compound  space group  case  method  remark  result  measured
hexagonal YAuIn  P-62m  on the lattice of YPdIn  r2SCAN  -  lowest ω_opt(Γ) (< 0 if imaginary) 75.02 cm-1  -
Sr2CaRuSe6  I4/m  -  r2SCAN  -  average volume per atom 26.0 Å3/atom  -
In2S3  R-3m  -  rVV10  doubtful: it relaxed to a cell whose proportions differ from the given one's by over 8%  formation energy per atom -0.65 eV per atom  In2S3 (I41/amd): formation enthalpy -82.8 kcal/mol (Knudsen mass spectrometry)
orthorhombic V2Ag3Au5  Amm2  -  r2SCAN  -  average volume per atom 17.0 Å3/atom  -
BaIrPdO6  P312  -0.8% biaxial strain in the (0001) plane  r2SCAN  -  cell parameter a 5.187 angstrom; c-axis length 5.818 angstrom; crystal density 6.518 g/cm³; mean distance to the closest neighbouring atom 2.018 angstrom; d_min(Pd–first shell) 1.992 angstrom; maximum distance from Pd to its first-shell neighbors 1.992 angstrom  -
orthorhombic TiRhNiCu  Pmmm  on the lattice of HfRhNiCu  HSE06  -  net magnetic moment μ 0.01 Bohr magnetons per atom  -
tetragonal TbCo2B2  I4/mmm  -  r2SCAN  not the ground state  formation energy per atom -0.52 eV per atom  -
monoclinic Pb4Se3S  Cm  -  r2SCAN  doubtful  directionally averaged hole effective mass (harmonic mean) 1.569 m_e  -
Ba2Au3Si  Pmm2  -  r2SCAN  -  bulk elastic modulus 54 GPa  -
In2Ga2PSb3  P3m1  -0.8% uniaxial strain along [0001]  PET-OMAD-S (machine-learned potential)  -  average volume per atom 29.2 Å3/atom  -
orthorhombic Mg4BiSbAs2O12  Amm2  -  LDA  -  directionally averaged hole effective mass (harmonic mean) 3.087 m_e  -
monoclinic BiSbSTe2  Cm  -  PBEsol+D3  doubtful: it includes the strain energy of another functional's geometry  formation energy per atom -0.21 eV per atom  -